We ran DFT (PBEsol) on MnFe3N (P4/mmm) and found that its cell parameter a is 3.773 Å, its c is 3.661 Å, its crystallographic density D_x is 7.532 g/cm3, its mean nearest-neighbour (NN) spacing is 2.013 Å, its shortest Mn–X distance (X in the first shell) is 1.831 Å and its maximum distance from Mn to its first-shell neighbors is 1.831 Å.

Measurements on BiTe (tsumoite, hexagonal, P-3m1) find a density of 8.16 g/cm³. We ran DFT (PBE) on BiTe (R-3m) and found that its cell parameter a is 4.838 Å, its c is 9.986 Å, its crystallographic density D_x is 8.284 g/cm3, its mean nearest-neighbour (NN) spacing is 3.251 Å, its shortest Bi–X distance (X in the first shell) is 3.251 Å and its maximum distance from Bi to its first-shell neighbors is 3.251 Å.

We ran r2SCAN meta-GGA on NbTi3O8 (Pmm2) (+4.5% isotropic strain within the (100) plane) and found that its cell parameter a is 3.733 Å, its lattice parameter b is 6.349 Å, its c is 9.349 Å, its crystallographic density D_x is 2.732 g/cm3, its mean nearest-neighbour (NN) spacing is 1.899 Å and its shortest O–X distance (X in the first shell) is 1.844 Å.

We ran DFT (PBE) on La2CoSnO6 (Fm-3m) (remark: doubtful: the run may have ended in a false, metastable or unconverged electronic or spin state) and found that its cell parameter a is 8.054 Å, its crystallographic density D_x is 7.010 g/cm3, its mean nearest-neighbour (NN) spacing is 2.172 Å, its shortest Co–X distance (X in the first shell) is 2.000 Å and its maximum distance from Co to its first-shell neighbors is 2.000 Å.